Simulation summary

Q: What does r2SCAN give for a neutral Y vacancy defect (Vac_Y) in rock-salt YSe (Fm-3m, No. 225) (32-atom cell)?
A: The average outward displacement of the defect's nearest neighbors is -0.035 Å and the maximum host-atom displacement is 0.035 Å.

Q: What does r2SCAN give for a neutral Ta vacancy defect (Vac_Ta) in rhombohedral Ta2BP (R-3m, No. 166) (28-atom cell)?
A: The average outward displacement of the defect's nearest neighbors is 0.026 Å and the maximum host-atom displacement is 0.114 Å.

Q: What does PBE give for a neutral O vacancy defect (Vac_O) in tetragonal Ca4PBiO (I4mm, No. 107) (35-atom cell)?
A: The average outward displacement of the defect's nearest neighbors is 0.061 Å and the maximum host-atom displacement is 0.087 Å.

Task: estimate the r2SCAN result for a neutral O vacancy (site 3 of 5) in KLi4NbO5 (P-1) (44-atom cell).
Answer: average outward displacement of the defect's nearest neighbors 0.054 Å and maximum host-atom displacement 0.143 Å